First-principles data

Compound & Space group & Case & Theory & Formation energy per atom [eV/atom] & measured \\
\hline
Cu3Si2O7 & P-3m1 & - & r2SCAN+U & -1.81 & - \\
Ba2CuTaTe5 & Pm & - & r2SCAN & -1.06 & - \\
LaY$_2$P$_3$ (lanthanum yttrium phosphide) & P6$_3$/mmc, hexagonal & - & r2SCAN+rVV10 & -1.82 & - \\
Fe-Ni-Bi compound FeNi$_2$Bi & C2/m, monoclinic & - & r2SCAN+rVV10 & -0.04 & - \\
YAl$_3$S$_6$ (yttrium aluminum sulfide) & I4$_1$/acd, tetragonal & - & r2SCAN+rVV10 & -1.44 & - \\
W2Mo2Mn & Cmme & - & r2SCAN & 0.03 & - \\
ZrHPO$_4$F$_2$ & P2, monoclinic & - & r2SCAN+rVV10 & -2.88 & - \\
carbon monoxide & P2$_1$3, cubic & - & r2SCAN+rVV10 & -0.35 & - \\
MgVO$_3$ (magnesium vanadium oxide) & Cmcm, orthorhombic & - & r2SCAN+U & -2.75 & - \\
LiTi2(PO4)3 & R-3c & - & r2SCAN & -2.77 & - \\
HgCaPoTe & R3m, rhombohedral & non-spin-polarized & r2SCAN+rVV10 & -0.76 & - \\
Sc2GeS5 & Cmmm & - & r2SCAN+rVV10 & -1.51 & - \\
Zr$_5$B$_3$ (zirconium boride) & P$\bar{3}$m1, trigonal & - & r2SCAN & -0.57 & - \\
Mg4HfN4 & Pnnm & - & r2SCAN & -1.19 & - \\
BaHfTe$_2$ (barium hafnium telluride) & Pmmn, orthorhombic & - & r2SCAN & -1.39 & - \\
Cr2Se2IBr & Pm & - & r2SCAN+rVV10 & -0.83 & - \\
nickel(III) oxide & R$\bar{3}$c, rhombohedral & - & r2SCAN & -1.07 & Ni2O3 (phase not stated): formation enthalpy = -489.5 kJ/mol \\
InAl$_3$O$_6$ (indium aluminum oxide) & R$\bar{3}$, rhombohedral & - & r2SCAN & -2.88 & - \\
NdInSiO5 & C2/c & no spin & r2SCAN & -2.91 & - \\
Co$_5$AlSi$_2$ (cobalt aluminum silicide) & P4/mmm, tetragonal & - & PBEsol & -0.46 & - \\
CoNi2Cu2 & P4/nmm & - & r2SCAN & 0.01 & - \\
ScTi$_3$O$_6$ (scandium titanium oxide) & C2, monoclinic & - & r2SCAN+U & -3.33 & - \\
TiVN2 & P4/nmm & - & r2SCAN & -1.60 & - \\
Y$_2$CoVN$_4$ (yttrium cobalt vanadium nitride) & P2$_1$/c, monoclinic & - & r2SCAN & -1.31 & - \\